PBEsol + transition-state theory with r2SCAN vibrations run on orthorhombic Al₆Re in Cmcm, 0.2 at.% excess Al (remark: the same calculation in r2SCAN missed its lab check on diffusion in compounds; a lower path may exist; may not be converged with the cell's size) finished: local Arrhenius slope at 300 °C, as an activation energy, of the net-transport (not tracer) diffusivity of Re in the a direction = 4.19 eV, log₁₀ of the a-axis Re diffusivity for net mass transport (not the tracer diffusivity) in cm²/s at 100 °C = -58.8, log₁₀ of the a-axis Re diffusivity for net mass transport (not the tracer diffusivity) in cm²/s at 300 °C = -39.0, log₁₀ of the a-axis Re diffusivity for net mass transport (not the tracer diffusivity) in cm²/s at 400 °C = -33.5